Compound; Symmetry; Functional; Result
Cl9NW2; P21/c; r²SCAN+rVV10; "mean atoms-in-molecules (AIM) charge on W 2.52 e; mean atoms-in-molecules (AIM) charge on N -1.05 e; mean atoms-in-molecules (AIM) charge on Cl -0.44 e"
ZrNiAl-type AlErPd; -; DFT (r2SCAN); "CIE L* 75; CIE a* 0.00; CIE b* 2; chroma C* 2"
CuCoFeF6; P42nm; r²SCAN+U; net spin moment 0.22 μB/atom
ZrNi2Al5 intermetallic; I4/mmm; DFT (r2SCAN); "absorption cross section per unit volume of a small sphere in water from 400 to 700 nm 13 μm²/μm³; absorption cross section per unit volume of a small sphere in water from 700 to 1350 nm 5.3 μm²/μm³"
NdZnTl intermetallic; P63/mmc; DFT (r2SCAN); "unscreened plasma frequency 3.12 eV; vF,rms 4.49 ×10⁵ m/s; ρλ 28.5 ×10⁻¹⁶ Ω m²; ħω_p,min 1.95 eV; highest plasma frequency ωp in any direction 3.57 eV; product of resistivity and electron mean free path along the most favourable axis 23.3 ×10⁻¹⁶ Ω m²"
Cl6Cu3O12Te4Yb3; P2/c; hybrid DFT (HSE06); calculated Eg 1.85 eV
Ta4Mn3Ru intermetallic; Pmmm; DFT (r2SCAN); bulk modulus K 260 GPa
potassium gadolinium thorium telluride KGdThTe6; Amm2; r²SCAN+rVV10; "NN Te–Te separation 2.78 angstrom; dNN(Th–Te) 3.12 angstrom; dNN(Gd–Te) 3.16 angstrom; dNN(K–Te) 3.59 angstrom"
La4RuSe2S; P2/m; r²SCAN+rVV10; average volume per atom 27.4 A^3/atom
Na3Sb2ScSe6; C2/m; r²SCAN+rVV10 shifted to the HSE06 gap; "calculated absorption threshold measured from the band-gap energy 0.44 eV; direct optical absorption onset E_onset at 10 μm⁻¹ 2.21 eV; direct optical absorption coefficient α at λ = 589 nm 0.097 per μm; photovoltaic efficiency limit of a 0.5 μm film from direct optical transitions 15.2 %"
In6SnTe10; C2; hybrid DFT (HSE06); calculated Eg 1.46 eV
WMoRhPt intermetallic; Pmmm; DFT (r2SCAN); "ε2^inter(3 eV) 27; ε2^inter(5 eV) 13"
Hf6ZnIn; P4/mmm; DFT (r2SCAN); "occupation n_5d per Hf atom 3.2; centre of gravity of the occupied Hf 5d states with respect to the Fermi energy -1.60 eV; occupation n_3d per Zn atom 9.9; centre of gravity of the occupied Zn 3d states with respect to the Fermi energy -6.94 eV; occupation n_5s per In atom 1.0; centre of gravity of the occupied In 5s states with respect to the Fermi energy -6.56 eV"
strontium iridium germanide Sr3Ir4Ge4; Immm; DFT (r2SCAN); "dNN(Ir–Ge) 2.42 angstrom; dNN(Sr–Ir) 3.23 angstrom; dNN(Sr–Ge) 3.25 angstrom"
CuGeSbZr; P4/nmm; DFT (r2SCAN); ΔHf -0.46 eV atom⁻¹
H8LuN4Rb; C2/c; DFT (r2SCAN); average electron effective mass 0.47 mₑ